First-principles data

An inhibitor layer of diethyl sulfide (bound by Et2S → C4H9S* + ½ H2) on bare Cu(111) (1.48 nm² cell) was studied in optB88-vdW//r2SCAN+rVV10 (remark: r2SCAN+rVV10 missed its lab check on layers' densities and losses; the full layer is unfavourable at 200 °C and 100 Pa), where its saturation coverage (until sites run out or further molecules gain over 0.5 eV less than the first) equals 2.7 molecules per nm².

An inhibitor layer of (tert-butyl)(dimethylamino)dimethylsilane (bound by SiMe2(tBu)(NMe2) + H* → SiC6H15* + C2H7N) on amorphous Al2O3 film surface with an areal OH density of 7.2/nm² (1.11 nm² supercell) was studied in r2SCAN+rVV10 (remark: this method missed its lab check on layers' densities and losses; one patch of a glass that a learned potential made; the slab has a lower form; this layer may not form), where its saturation coverage (until sites run out or further molecules gain over 0.6 eV less than the first) equals 1.8 molecules per nm².

An inhibitor layer of aniline (bound by aniline → C6H6N* + ½ H2) on bare WC(0001), ending in W (0.88 nm² supercell) was studied in rev-vdW-DF2//r2SCAN+rVV10 (remark: r2SCAN+rVV10 missed its lab check on layers' densities and losses; another form of the layer is likelier), where its saturation coverage (until sites run out or further molecules gain over 2.0 eV less than the first) equals 3.4 molecules per nm².

An inhibitor layer of butanoic acid (bound by nPrCOOH + NH2* → C4H7O2* + NH3) on amorphous Si3N4 with 4.3 NH2 and 4.3 NH per nm² (1.16 nm² cell) was studied in HSE06-D3(BJ)//r2SCAN+rVV10 (remark: r2SCAN+rVV10 missed its lab check on layers' densities and losses; one patch of a glass that a learned potential made; the slab has a lower form), where its saturation coverage (until sites run out or further molecules gain over 0.6 eV less than the first) equals 4.3 molecules per nm².

Within rev-vdW-DF2//r2SCAN+rVV10, an inhibitor layer of butanethiol (bound by BuSH → C4H9S* + H*, opening a bond of the surface) on dehydrated amorphous SiO2 with 1.4 free OH groups per nm² and strained, exposed Si atoms (1.45 nm² supercell) (remark: r2SCAN+rVV10 missed its lab check on layers' densities and losses; one more molecule would fit; one patch of a glass that a learned potential made; sensitive to the site; the slab has a lower form) is found to have a saturation coverage (until sites run out or further molecules gain over 1.3 eV less than the first) of 1.4 molecules per nm².

Within HSE06-D3(BJ)//r2SCAN+rVV10, an inhibitor layer of aniline (bound by aniline + OH* → C6H6N* + H2O) on amorphous Ta2O5 with 4.7 OH per nm² (1.27 nm² cell) (remark: r2SCAN+rVV10 missed its lab check on layers' densities and losses; one patch of a glass that a learned potential made; the full layer is unfavourable at 200 °C and 100 Pa; the slab has a lower form) is found to have a saturation coverage (until sites run out or further molecules gain over 0.5 eV less than the first) of 3.9 molecules per nm².

Within r2SCAN+rVV10, an inhibitor layer of butylphosphonic acid (bound by BuPO3H2 + H* → PC4H10O3* + H2) on Si(100)-2×1:H, with a single H on every dimer atom (1.18 nm² supercell) (remark: this method missed its lab check on layers' densities and losses; this layer may not form) is found to have a saturation coverage (until sites run out or further molecules gain over 0.5 eV less than the first) of 5.1 molecules per nm².

An inhibitor layer of ethanol (bound by EtOH → C2H5O* + ½ H2) on clean TiN(100) (1.78 nm² supercell) was studied in r2SCAN+rVV10 (remark: this method missed its lab check on layers' densities and losses), where its saturation coverage (until sites run out or further molecules gain over 0.9 eV less than the first) equals 6.7 molecules per nm².

Within optB88-vdW//r2SCAN+rVV10, an inhibitor layer of trimethoxy(phenyl)silane (bound by SiPh(OMe)3 → SiC9H13O3* + ½ H2) on bare Mo(110) (1.54 nm² cell) (remark: r2SCAN+rVV10 missed its lab check on layers' densities and losses) is found to have a saturation coverage (until sites run out or further molecules gain over 2.0 eV less than the first) of 1.3 molecules per nm².

Within rev-vdW-DF2//r2SCAN+rVV10, an inhibitor layer of bis(dimethylamino)dimethylsilane (bound by SiMe2(NMe2)2 → SiC6H17N2* + ½ H2) on clean platinum (111) surface (1.67 nm² supercell) (remark: r2SCAN+rVV10 missed its lab check on layers' densities and losses; another form might fill its gaps) is found to have a saturation coverage (until sites run out or further molecules gain over 1.2 eV less than the first) of 1.2 molecules per nm².

An inhibitor layer of tris(dimethylamino)(methyl)silane (bound by SiMe(NMe2)3 + H* → SiC5H15N2* + C2H7N) on amorphous HfO2 film surface with an areal OH density of 6.7/nm² (1.19 nm² supercell) was studied in rev-vdW-DF2//r2SCAN+rVV10 (remark: r2SCAN+rVV10 missed its lab check on layers' densities and losses; one patch of a glass that a learned potential made; this layer may not form), where its saturation coverage (until sites run out or further molecules gain over 0.5 eV less than the first) equals 1.7 molecules per nm².

Within optB88-vdW//r2SCAN+rVV10, an inhibitor layer of benzenethiol (bound by PhSH → C6H5* + S* + ½ H2) on clean tungsten (110) surface (1.48 nm² supercell) (remark: r2SCAN+rVV10 missed its lab check on layers' densities and losses; the first product reacted further; this form may be reached only by further steps) is found to have a saturation coverage (until sites run out or further molecules gain over 2.0 eV less than the first) of 2.0 molecules per nm².

Within HSE06-D3(BJ)//r2SCAN+rVV10, an inhibitor layer of (dimethylamino)trimethylsilane (bound by SiMe3(NMe2) + H* → SiC3H9* + C2H7N) on amorphous WO3 with 4.1 OH per nm² (a model of tungsten's native oxide) (1.46 nm² cell) (remark: r2SCAN+rVV10 missed its lab check on layers' densities and losses; one patch of a glass that a learned potential made; sensitive to the site) is found to have a saturation coverage (until sites run out or further molecules gain over 1.0 eV less than the first) of 2.7 molecules per nm².

An inhibitor layer of (dimethylamino)trimethylsilane (bound by SiMe3(NMe2) + H* → SiC3H9* + C2H7N) on amorphous InGaZnO4 film surface with an areal OH density of 6.9/nm² (1.16 nm² supercell) was studied in optB88-vdW//r2SCAN+rVV10 (remark: r2SCAN+rVV10 missed its lab check on layers' densities and losses; one patch of a glass that a learned potential made; the slab has a lower form), where its saturation coverage (until sites run out or further molecules gain over 0.5 eV less than the first) equals 2.6 molecules per nm².

Within r2SCAN+rVV10, an inhibitor layer of (dimethylamino)trimethylsilane (bound by SiMe3(NMe2) + H* → SiC3H9* + C2H7N) on amorphous MoO3 with 4.1 OH per nm² (a model of molybdenum's native oxide) (1.46 nm² cell) (remark: this method missed its lab check on layers' densities and losses; one patch of a glass that a learned potential made) is found to have a saturation coverage (until sites run out or further molecules gain over 0.6 eV less than the first) of 2.7 molecules per nm².

Within r2SCAN+rVV10, an inhibitor layer of ethanol (bound by EtOH → C2H5O* + ½ H2) on bare Co(0001) (1.47 nm² cell) (remark: this method missed its lab check on layers' densities and losses) is found to have a saturation coverage (until sites run out or further molecules gain over 0.5 eV less than the first) of 5.4 molecules per nm².

An inhibitor layer of CF3COOH (bound by CF3COOH → C2O2F3* + ½ H2) on clean ruthenium (0001) surface (1.57 nm² supercell) was studied in rev-vdW-DF2//r2SCAN+rVV10 (remark: r2SCAN+rVV10 missed its lab check on layers' densities and losses), where its saturation coverage (until sites run out or further molecules gain over 1.1 eV less than the first) equals 5.7 molecules per nm².

An inhibitor layer of (dimethylamino)trimethylsilane (bound by SiMe3(NMe2) + H* → SiC3H9* + C2H7N) on hydroxylated monoclinic ZrO2(-111), with 4.5 bridging OH per nm² (1.33 nm² cell) was studied in rev-vdW-DF2//r2SCAN+rVV10 (remark: r2SCAN+rVV10 missed its lab check on layers' densities and losses), where its saturation coverage (until sites run out or further molecules gain over 0.5 eV less than the first) equals 3.0 molecules per nm².